wurtzite GaN [P63mc], Fe on Ga's site next to Ge on Ga's site, charge +1, spin 5/2, about Cs symmetry, nucleus: Ga with 4 N at 1.93 to 1.99 Å, 3.18 Å from the atom with the most spin, mean of 2 alike by DD-PBE0 on HSE06 geometries -> quadrupole coupling eQVzz/h of ⁶⁹Ga 12.6 MHz, net spin on the atom (in its Voronoi cell) 0.010 electrons
monoclinic Ga₂O₃, Re_Ga, charge +2, spin 1, on the Ga site with 6 O at a mean 2.00 Å, about C1 symmetry, nucleus: Ga with 6 O at 1.90 to 2.18 Å, 3.14 Å from the atom with the most spin by HSE06 -> quadrupole coupling eQVzz/h of ⁶⁹Ga 12.4 MHz, field-gradient asymmetry η 0.71, net spin on the atom (in its Voronoi cell) 0.011 electrons, net s spin on the atom (in its PAW sphere) 0.007 electrons, net p spin on the atom (in its PAW sphere) 0.005 electrons, net d spin on the atom (in its PAW sphere) 0.001 electrons